Calculated properties

SrHfP2 (space group R3m, No. 160), (11-20) slab, 11.5 Å film
functional: HISS
remark: doubtful: it includes the strain energy of another functional's geometry
surface energy: 0.99 J/m2

HfWN (space group P3m1, No. 156), (11-20) slab, 4.7 Å film
functional: DFT-PBEsol
surface energy: 2.54 J/m2

La2ZnCrO6 (space group R-3), (11-20) surface, 8.3 Å film
functional: DFT (r2SCAN)
remark: doubtful: the reference from which the result counts may be unsound
surface energy: 0.98 J/m2

AgCuAu2Sn2 (space group Immm, No. 71), (001) slab, 13.5 Å film
functional: DFT (r2SCAN)
surface energy: 0.72 J/m2

Li3NbO4 (space group I4/mmm), (100) surface, 6.1 Å film
functional: r2SCAN+D3(BJ)
surface energy: 1.09 J/m2

Pd2AuAg2In2 (space group C2/m, No. 12), (110) slab, 11.3 Å film
functional: hybrid DFT (HSE06)
remark: doubtful: it includes the strain energy of another functional's geometry
surface energy: 1.01 J/m2

V6Au (space group R-3, No. 148), (10-10) slab, 12.9 Å film
functional: hybrid DFT (HSE06)
remark: doubtful: it includes the strain energy of another functional's geometry
surface energy: 2.49 J/m2

CsClF6 (space group R-3, No. 148), (11-20) slab, 3.9 Å film
functional: hybrid DFT (HSE06)
surface energy: 0.07 J/m2

La3ScZn4 (space group P4/mmm, No. 123), (110) slab, 9.8 Å film
functional: hybrid DFT (HSE06)
remark: doubtful: it includes the strain energy of another functional's geometry
surface energy: 0.84 J/m2

SrCaNiZn (space group R3m, No. 160), (11-20) slab, 6.3 Å film
functional: DFT-PBEsol
surface energy: 0.79 J/m2

Co3PtNi3 (space group P63/m, No. 176), (0001) slab, 6.1 Å film
functional: DFT (r2SCAN)
surface energy: 2.04 J/m2

Y2PtAg (space group P4/mmm, No. 123), (110) slab, 9.9 Å film
functional: r2SCAN+SOC
surface energy: 1.05 J/m2

Ta7Mo (space group R-3m, No. 166), (11-20) slab, 9.2 Å film
functional: hybrid DFT (HSE06)
remark: doubtful: it includes the strain energy of another functional's geometry
surface energy: 2.65 J/m2

CaRhBi (space group Pnma, No. 62), (110) slab, 7.9 Å film
functional: hybrid DFT (HSE06)
remark: doubtful: it includes the strain energy of another functional's geometry
surface energy: 1.00 J/m2

FeCo4Ni7 (space group P-1), (001) surface, 12.0 Å film
functional: DFT-PBEsol
surface energy: 2.44 J/m2

Ir8In (space group I4/mmm, No. 139), (100) slab, 8.2 Å film
functional: hybrid DFT (HSE06)
remark: doubtful: it includes the strain energy of another functional's geometry
surface energy: 3.04 J/m2